Task: estimate the DFT (r2SCAN) result for rhombohedral BaCN2 (11-20) (outermost layer 2 N, subsurface Ba2C2, from the bulk band edges).
Answer: ionization potential (IP) 4.3 eV

Q: What does DFT (r2SCAN) give for BeS2Zn (110) (space group Pna2_1, #33) (outermost layer Zn, subsurface S, from the bulk band edges)?
A: The ionization potential (IP) is 6.5 eV.

Q: What does DFT (r2SCAN) give for HfNbO4 (100) (space group I4_1md, #109) (outermost layer O, subsurface HfNbO2, from the bulk band edges)?
A: The ionization potential (IP) is 4.1 eV.

Task: estimate the hybrid DFT (HSE06) result for MoO6Si2 (100) (space group C2/c, #15) (outermost layer 2 O, subsurface Si, from the bulk band edges).
Answer: ionization potential (IP) 6.3 eV

Task: estimate the r²SCAN+rVV10 result for CeKS4Si (011) (space group P2_1/m, #11) (outermost layer KS, subsurface S, from the bulk band edges).
Answer: ionization potential (IP) 4.1 eV

Q: What does DFT (r2SCAN) give for Ag2AsF5O (110) (space group Imm2, #44) (outermost layer F, subsurface Ag, from the bulk band edges)?
A: The ionization potential (IP) is 6.9 eV.

Experimentally, CdTe (F-43m) has an ionisation energy of 5.8 eV.
Q: What does hybrid DFT (HSE06) give for hexagonal CdTe (10-10) (outermost layer CdTe, subsurface CdTe, from the bulk band edges)?
A: The ionization potential (IP) is 5.8 eV.

Experimentally, Nb2O5 (phase not stated) has an ionisation energy of 7.79 eV.
Q: What does DFT (r2SCAN) give for the (001) surface of R-Nb2O5 (space group C2/m) (ending in O over Nb, from the bulk band edges)?
A: The ionization potential (IP) is 8.6 eV.

Q: What does hybrid DFT (HSE06) give for O8Sc2V3 (001) (space group P-1, #2) (outermost layer Sc, subsurface 2 O, from the bulk band edges)?
A: The ionization potential (IP) is 2.6 eV.

Q: What does hybrid DFT (HSE06) give for Ba2S3Zn (001) (space group Pnma, #62) (outermost layer Zn, subsurface S, from the bulk band edges)?
A: The ionization potential (IP) is 5.9 eV.

Task: estimate the DFT (r2SCAN) result for Ruddlesden-Popper Ca4O10Ti3 (100) (outermost layer 3 O, subsurface 2 O, from the bulk band edges).
Answer: ionization potential (IP) 6.4 eV

Q: What does hybrid DFT (HSE06) give for cubic perovskite CdCsF3 (100) (outermost layer CsF, subsurface CdF2, from the bulk band edges)?
A: The ionization potential (IP) is 6.9 eV.